Computed values

gaseous ScH2⁻, singlet, anion of: scandium dihydride by B2GP-PLYP-D3(BJ)//ωB97X-D3(BJ) -> electronic energy of the triplet state with respect to the singlet state 0.16 eV
gaseous Me-amd⁺, singlet, rearranged, cation of: the neutral radical of the N,N'-dimethylacetamidinato ligand by PBE0-D3(BJ)//ωB97X-D3(BJ) -> electronic energy of the triplet state with respect to the singlet state 0.30 eV